Calculated properties

With DFT-HSE06, we obtain for In2(C2O4)(SeO3)2·4H2O [No. 2] a calculated direct gap Eg^dir of 5.32 eV.
Calculations on LiPdH [P42/mmc] (element: Pd) with a learned potential, harmonic, on a structure that the potential relaxed and DFT didn't yield a wavenumber of the lowest-lying q = 0 optical phonon computed with an ML potential (negative for an unstable mode) of 88 cm^-1, a highest Γ-point phonon frequency without LO-TO splitting (machine-learning potential) of 1929 cm^-1, a minimum phonon frequency over cell-doubling q-points with a machine-learned interatomic potential (negative values denote imaginary frequencies) of -259 cm^-1, a MLIP minimum phonon frequency ω_min (negative if imaginary, otherwise 0) of -259 cm^-1 and a maximum phonon frequency (machine-learning potential) of 2231 cm^-1.
With DFT-r2SCAN, we obtain for NaMgNbO4 [No. 143] an E_compound − E_competing phases of 49 meV atom⁻¹.
Calculations on ReTc5Sn2As12 [No. 42] with r²SCAN+rVV10 (remark: without LO-TO splitting) yield a highest-frequency Γ mode without LO–TO splitting of 320 cm^-1.